DFT results

At the r²SCAN+rVV10 level, the reaction MoCl5 → MoCl4* + Cl* (dissociative adsorption) on uncovered Ir(111) surface (A = 1.02 nm² per surface cell) shows a TS bond length of the Mo–Cl bond that is cleaved of 3.01 angstrom and a lower limit of the transition-state imaginary frequency of 60 1/cm.